Compound & Symmetry & Case & Theory & Total magnetic moment per atom [Bohr magnetons per atom] \\
\hline
CoNb$_{8}$ & Fmmm & under 4 GPa & GGA-PBEsol & 0.01 \\